Computed values

BMe3 adsorbed on Si0.5Ge0.5(100)-(2×1), with one H on each dimer atom, intact molecule, surface coverage 0.82 nm^-2 by ωB97M-V//r2SCAN+rVV10 (remark: not checked against measurements; one random arrangement of the alloy) → adsorption energy (negative if bound) -0.38 eV
a-HfO2 surface, no adsorbates, ligand transfer O* + CCl4 → O-CCl3* + Cl*, which hands Cl to a top Hf atom (originally bonded to 5 O), lateral cell area of 1.19 nm² by transition-state theory on RPBE//r2SCAN+rVV10 (remark: not checked against measurements; a lower path may exist; one patch of a glass that a learned potential made) → log10 of the rate of crossing the barrier in s⁻¹ (from the gas at 1 Torr, per free site, 150 °C) -12.5, log10 of the rate of crossing the barrier in s⁻¹ (from the gas at 1 Torr, per free site, 250 °C) -9.7, log10 of the rate of crossing the barrier in s⁻¹ (from the gas at 1 Torr, per free site, 350 °C) -7.8
*MoO(C6H6) → *Mo(C6H6) + *O over Mo(321) by RPBE//rev-vdW-DF2 (remark: only an estimate, as no saddle converged) → activation barrier from the adsorbed reactant 0.69 eV
gas-phase electron-impact dissociative ionization ZnCl2 + e⁻ → Cl⁺ + ZnCl + 2e⁻ by r2SCAN-D4//ωB97X-D3(BJ) (remark: not checked against measurements) → thermochemical threshold energy at 0 K 17.39 eV
the aqueous equilibrium [FeF2(H2O)4] ⇌ [FeF2(OH)(H2O)3]⁻ + H⁺ by r2SCAN-D4/SMD//B3LYP-D4 with 12 explicit outer waters (remark: the same calculation in ωB97M-V/SMD missed its lab check; the method's mean absolute error on like measurements is 2.6 log units) → pKa at 25 °C 9.8
the gas-phase dissociation CHBr3 → CHBr2 + Br by B2GP-PLYP-D3(BJ)//ωB97X-D3(BJ) (remark: not checked against measurements) → bond dissociation energy at 0 K 2.50 eV
gas-phase dissociation tBuNHNH2 → tBu + N2H3, parent molecule: tert-butylhydrazine by PBE0-D3(BJ)//ωB97X-D3(BJ) (remark: not checked against measurements) → bond dissociation energy at 0 K 2.49 eV
bare CoSi2(111), ending in a Si-Co-Si trilayer, Hf atom (bonded to 4 N, and to 3 Co of the surface) of intact adsorbed Hf(NEtMe)4, coverage 0.91 per nm² by RPBE ΔSCF on r2SCAN+rVV10 geometries (remark: not checked against measurements; less sure for a transition metal in a compound) → core-level Hf 4f7/2 binding-energy shift (relative to Hf bonded to 4 N in gaseous Hf(NEtMe)4, after adding the adsorbate-free surface's work function) 0.86 eV
gaseous WF5⁻, triplet, anion of: tungsten pentafluoride by ωB97X-D3(BJ) → Hirshfeld charge on the W atom 0.54 e, least positive Hirshfeld charge on one F atom -0.32 e, most positive Hirshfeld charge on one F atom -0.28 e, Hirshfeld spin population on the W atom 1.67, lowest Hirshfeld spin population on one F atom 0.02, highest Hirshfeld spin population on one F atom 0.07
post-reaction complex of the ligand exchange AlH(CH3)2 + Zn(C2H5)2 → Al(C2H5)(CH3)2 + ZnH(C2H5) in the gas phase, S = 0 by PBE0-D3(BJ)//ωB97X-D3(BJ) (remark: not checked against measurements) → enthalpy at 298 K relative to the separated reactants -93.9 kJ/mol
a-Si2N2O slab carrying 1.7 NH2, 3.4 OH and 3.4 NH per nm² of surface, etch step (*NH)2(*O)SiF + H2O(g) → (*NH)(*O)SiF(OH) + *NH2 (H2O breaking the Si-N back bond), Si site with initial bond lengths Si–F 1.59 Å, Si–O 1.64 Å, Si–N 1.69 and 1.71 Å, 1.71 Å bond cleaved, 1.18 nm² cell by r2SCAN+rVV10 (remark: its edge-sharing tetrahedra may be unusually reactive; one patch of a glass that a learned potential made; one site of one small amorphous model; the surface is metastable, as it has a lower form) → change in the cell's outward dipole (with the products adsorbed, from the surface before the step) -0.01 e Å
gas-phase reaction [BH2(NEt2)]2 → 2 BH2(NEt2) by a collision-limit estimate on r2SCAN-D4//PBE0-D3(BJ) (remark: not checked against measurements) → log10 of an upper bound on the high-pressure rate constant in s⁻¹ (200 °C) 12.3